ordered MgGa<sub>0.5</sub>Al<sub>1.5</sub>O<sub>4</sub> in Cm
functional: TPSS
calculated width of the largest electronic gap close to E<sub>F</sub>: 3.551 eV
calculated energy of the lowest unoccupied state relative to the highest occupied state: 3.551 eV